Calculated properties

| Formula | Space group | System | Method | Remark | Result |
|---|---|---|---|---|---|
| hydroxylated h-La₂O₃(0001) with 10.0 OH nm⁻² | - | C atom (in C4H10AlO; bonded to 3 H and Al) of the adsorbed product of the step O-H* + AlMe2(OiPr) → O-AlMe(OiPr)* + CH4, coverage = 0.83/nm2 | PBEsol ΔSCF on r2SCAN+rVV10 geometries | not checked against measurements; one of several forms of this termination; the surface is metastable, as it has a lower form; the product may have lower forms; a little less sure, as it converged slowly | C 1s binding energy shift relative to C bonded to 3 H and Al in gas-phase AlMe2(OiPr) -1.96 eV |
| a-Ga-Zn-O (cation ratio Ga:Zn = 5:1) | - | O atom (of a hydroxyl; neighbours Ga at 1.85 Å (which has 4 O), Zn at 2.12 Å (4 O); H at 0.982 Å; 0.98 Å from the defect) at interstitial H (charge +1; as a hydroxyl; nearest metals Ga at 2.3 Å, Zn at 2.4 Å, Zn at 2.8 Å, Ga at 3.0 Å and Ga at 3.3 Å) | r2SCAN with half a core hole | such values missed their lab check; a learned potential made the glass | O K-edge NEXAFS onset shift referenced to the same atom without the defect 1.72 eV; O K-edge XANES centroid shift (same atom, with defect minus without) 0.98 eV |
| a-Ga-Zn-O (cation ratio Ga:Zn = 1:2) | - | Ga atom (bonded to 5 O; 2.98 Å from the defect) at an O vacancy (charge +2; the missing O was bonded to 2 Ga and 1 Zn; nearest metals Zn at 2.8 Å, Ga at 2.9 Å, Ga at 3.0 Å, Zn at 3.0 Å and Ga at 3.3 Å) | HSE06 on r2SCAN geometries | such values missed their lab check; a learned potential made the glass; includes a lasting rearrangement of the glass | ⁷¹Ga QCC (C_Q) 24.3 MHz |
| rutile-phase GeO₂ (space group P42/mnm) with 6.25% of the Ge atoms replaced by Ta (2.2×10²¹ cm⁻³) | - | neutral dopants in a periodic supercell, undoped r2SCAN lattice parameters | r2SCAN meta-GGA | not checked against measurements; dopant states pin the Fermi level, so the carrier count is an estimate | SOC-induced change in E_F − E_CBM (undoped host, rigid-band approximation, same electron concentration) 0.000 eV |
| amorphous SiO2 with 2.1 OSiMe3 and 2.1 OH per nm² | - | etch step (*O)3Si(OSi(CH3)3) + H2O(g) → (*O)3Si(OH) + Si(CH3)3(OH)(g) (H2O replacing OSi(CH3)3), at the Si that starts bonded to O at 1.59, O at 1.61, O at 1.65 and O at 1.65 Å, whose 1.59 Å bond breaks, 1.45 nm² cell | transition-state theory on HSE06-D3(BJ)//r2SCAN+rVV10 with a ωB97M-V cluster correction | r2SCAN+rVV10 missed its lab check on barriers; one patch of a glass that a learned potential made; one site of one small amorphous model | log10 of the reaction rate per free site in s⁻¹ from the gas phase at 1 Torr and 25 °C -14.2; log10 of the reaction rate per free site in s⁻¹ from the gas phase at 1 Torr and 250 °C -7.3; log10 of the reaction rate per free site in s⁻¹ from the gas phase at 1 Torr and 600 °C -3.5; log base 10 of the per-second reaction rate constant of the adsorbed species at 25 °C -8.7; log base 10 of the per-second reaction rate constant of the adsorbed species at 250 °C -0.1; log base 10 of the per-second reaction rate constant of the adsorbed species at 600 °C 4.5 |
| lone Cu adatom at a step of Au(100) whose edge runs along a close-packed row | - | - | DFT (PBEsol) | the same calculation in r2SCAN+rVV10 missed its lab check on metal adatoms | ΔE_ads at the bottom of the step, from the free atom (negative for exothermic adsorption) -3.736 eV |
| cubic OsAl | Pm-3m | iodine trapped by the osmium vacancy, I coordinated by 8 Al and 6 Os | r2SCAN meta-GGA | rough, from a coarse k-mesh | trace of the relaxation volume tensor 11.4 Å^3 |
| an adlayer of Cp on Rh(100) | - | 1.82 nm² cell | rev-vdW-DF2 | a forced packing, past saturation | work function at a coverage of 3.9 per nm² 3.97 eV; average Bader charge per adsorbate at a coverage of 3.9 nm⁻² -0.29 e |